DFT results

Calculations on a layer of atomic H on the Si/Ti-terminated C54-TiSi2(131) surface (axes a < b < c, 9.5 H atoms/nm²) with RPBE on rescaled rev-vdW-DF2 geometries (remark: the same calculation in rev-vdW-DF2 missed its lab check on pure metals) yield a ΔE_ads per H atom referenced to ½ H2(g), exothermic negative of -0.07 eV.